r2SCAN-D4//ωB97X-D3(BJ) predicts that the gas-phase dissociative ionization e⁻ + GaCl(NMe2) → Ga(NMe2)⁺ + Cl + 2 e⁻ (remark: not checked against measurements) has a 0 K thermochemical threshold energy of 9.99 eV.

B2GP-PLYP-D3(BJ)//ωB97X-D3(BJ) gives dissociative electron ionisation of an isolated AgCl(NH3) molecule into AgCl⁺, neutral NH3 and 2 outgoing electrons (remark: not checked against measurements) a 0 K thermochemical threshold energy of 11.16 eV.

ωB97M-V//ωB97X-D3(BJ) predicts that the gas-phase dissociative electron attachment e⁻ + Mo(NtBu)2(NH2) → Mo(NtBu)2⁻ + NH2 (remark: not checked against measurements) has a 0 K thermochemical threshold energy of 2.68 eV.

r2SCAN-D4//ωB97X-D3(BJ) gives dissociative electron ionisation of an isolated TiF4(CO) molecule into TiF4⁺, neutral CO and 2 outgoing electrons (remark: not checked against measurements) a 0 K thermochemical threshold energy of 14.46 eV.

PBE0-D3(BJ)//ωB97X-D3(BJ) predicts that the gas-phase dissociative electron attachment e⁻ + BCl(NEtMe) → BCl + NEtMe⁻ (remark: not checked against measurements) has a 0 K thermochemical threshold energy of 3.37 eV.

B2GP-PLYP-D3(BJ)//ωB97X-D3(BJ) gives the reaction LaOBr(g) + e⁻ → LaBr⁺(g) + O(g) + 2e⁻ (remark: not checked against measurements) a 0 K thermochemical threshold energy of 13.30 eV.

PBE0-D3(BJ)//ωB97X-D3(BJ) predicts that the gas-phase dissociative electron attachment e⁻ + WCp2H → WCpH + Cp⁻ (remark: not checked against measurements) has a 0 K thermochemical threshold energy of 3.62 eV.

PBE0-D3(BJ)//ωB97X-D3(BJ) predicts that the gas-phase dissociative ionization e⁻ + Si(NMe2) → Si + NMe2⁺ + 2 e⁻ (remark: not checked against measurements; a ground state's spin is unsure; the ion is taken intact, though it has a lower isomer) has a 0 K thermochemical threshold energy of 12.55 eV.

B2GP-PLYP-D3(BJ)//ωB97X-D3(BJ) gives the gas-phase dissociative electron attachment e⁻ + Rh(Me-amd)2 → Rh(Me-amd) + Me-amd⁻ (Me-amd: N,N'-dimethylacetamidinato) (remark: not checked against measurements; a ground state's spin is unsure; spin-contaminated) a 0 K thermochemical threshold energy of 2.44 eV.

PBE0-D3(BJ)//ωB97X-D3(BJ) gives dissociative electron capture by gaseous AuCl(PH3) to give Au(PH3) + Cl⁻ (remark: not checked against measurements) a 0 K thermochemical threshold energy of 0.91 eV.

B2GP-PLYP-D3(BJ)//ωB97X-D3(BJ) predicts that the gas-phase ion-pair formation e⁻ + GeMe(OH) → Ge(OH)⁺ + CH3⁻ + e⁻ (remark: not checked against measurements) has a 0 K thermochemical threshold energy of 9.60 eV.

r2SCAN-D4//ωB97X-D3(BJ) predicts that the gas-phase ion-pair dissociation e⁻ + MoO2Cl → MoO2⁺ + Cl⁻ + e⁻ (remark: not checked against measurements) has a 0 K thermochemical threshold energy of 9.71 eV.

CCSD(T)//ωB97X-D3(BJ) predicts that the reaction GeFCl(g) + e⁻ → GeCl⁻(g) + F(g) (remark: not checked against measurements) has a 0 K thermochemical threshold energy of 4.15 eV.

r2SCAN-D4//ωB97X-D3(BJ) predicts that the gas-phase dissociative ionization e⁻ + FeCpH(CO) → FeH(CO)⁺ + Cp + 2 e⁻ (remark: not checked against measurements) has a 0 K thermochemical threshold energy of 11.63 eV.

r2SCAN-D4//ωB97X-D3(BJ) gives the gas-phase dissociative electron attachment e⁻ + SiHMe → SiH⁻ + CH3 (remark: not checked against measurements) a 0 K thermochemical threshold energy of 1.44 eV.

ωB97M-V//ωB97X-D3(BJ) gives Cl⁺ fragment ion production via e⁻ + BClI2 → BI2 + Cl⁺ + 2e⁻ in the gas phase (remark: not checked against measurements) a 0 K thermochemical threshold energy of 18.04 eV.

B2GP-PLYP-D3(BJ)//ωB97X-D3(BJ) predicts that dissociative electron capture by gaseous IrCl2(OH) to give IrCl(OH) + Cl⁻ (remark: not checked against measurements; a ground state's spin is unsure) has a 0 K thermochemical threshold energy of -0.72 eV.

ωB97M-V//ωB97X-D3(BJ) gives the gas-phase dissociative electron attachment e⁻ + SnHF → SnF⁻ + H (remark: not checked against measurements) a 0 K thermochemical threshold energy of 1.49 eV.

r2SCAN-D4//ωB97X-D3(BJ) gives the gas-phase dissociative electron attachment e⁻ + Hhfac → CF3C(OH)CC(O)CF3 + H⁻ (parent molecule: hexafluoroacetylacetone (enol)) (remark: not checked against measurements) a 0 K thermochemical threshold energy of 4.16 eV.

PBE0-D3(BJ)//ωB97X-D3(BJ) gives the gas-phase dissociative electron attachment e⁻ + CF3CF=CH2 → CF3⁻ + CH2=CF (parent molecule: 2,3,3,3-tetrafluoropropene) (remark: not checked against measurements) a 0 K thermochemical threshold energy of 2.89 eV.

PBE0-D3(BJ)//ωB97X-D3(BJ) predicts that the gas-phase dissociative electron attachment e⁻ + ZrPhCl3 → ZrPhCl2⁻ + Cl (remark: not checked against measurements; a ground state's spin is unsure) has a 0 K thermochemical threshold energy of 3.71 eV.

PBE0-D3(BJ)//ωB97X-D3(BJ) gives the gas-phase ion-pair formation e⁻ + VMe3 → VMe2⁺ (rearranged) + CH3⁻ + e⁻ (remark: not checked against measurements) a 0 K thermochemical threshold energy of 8.74 eV.

PBE0-D3(BJ)//ωB97X-D3(BJ) predicts that the gas-phase ion-pair formation e⁻ + CoCp(C2H4)2 → Co(C2H4)2⁺ + Cp⁻ + e⁻ (remark: not checked against measurements) has a 0 K thermochemical threshold energy of 6.85 eV.

ωB97M-V//ωB97X-D3(BJ) gives the reaction IrO2Cl(g) + e⁻ → IrOCl⁻(g) + O(g) (remark: not checked against measurements; unsure, as CCSD(T) disagrees; a ground state's spin is unsure) a 0 K thermochemical threshold energy of 1.87 eV.

B2GP-PLYP-D3(BJ)//ωB97X-D3(BJ) gives the gas-phase dissociative ionization e⁻ + Al(tBu)2 → Al(tBu) + tBu⁺ + 2 e⁻ (remark: not checked against measurements) a 0 K thermochemical threshold energy of 8.04 eV.

CCSD(T)//ωB97X-D3(BJ) gives the reaction Hf(O)H(g) + e⁻ → HfO⁻(g) + H(g) (remark: not checked against measurements) a 0 K thermochemical threshold energy of 1.50 eV.

r2SCAN-D4//ωB97X-D3(BJ) predicts that the gas-phase dissociative electron attachment e⁻ + SnH2(tBu) → SnH2⁻ + tBu (remark: not checked against measurements) has a 0 K thermochemical threshold energy of -0.10 eV.

B2GP-PLYP-D3(BJ)//ωB97X-D3(BJ) predicts that the gas-phase dissociative electron attachment e⁻ + GaMeF → GaMe + F⁻ (remark: not checked against measurements) has a 0 K thermochemical threshold energy of 0.70 eV.

PBE0-D3(BJ)//ωB97X-D3(BJ) gives the reaction TaF2(NH2)(g) + e⁻ → TaF2(g) + NH2⁺(g) + 2e⁻ (remark: not checked against measurements; a ground state's spin is unsure) a 0 K thermochemical threshold energy of 15.41 eV.

PBE0-D3(BJ)//ωB97X-D3(BJ) gives the gas-phase dissociative ionization e⁻ + ZrO(OH) → Zr(OH) + O⁺ + 2 e⁻ (remark: not checked against measurements) a 0 K thermochemical threshold energy of 21.56 eV.

r2SCAN-D4//ωB97X-D3(BJ) predicts that H⁺ fragment ion production via e⁻ + SiH2ClI → SiHClI + H⁺ + 2e⁻ in the gas phase (remark: not checked against measurements) has a 0 K thermochemical threshold energy of 17.17 eV.

r2SCAN-D4//ωB97X-D3(BJ) gives the gas-phase ion-pair formation e⁻ + Al(SiH3)2 → Al(SiH3)⁺ + SiH3⁻ + e⁻ (remark: not checked against measurements) a 0 K thermochemical threshold energy of 7.83 eV.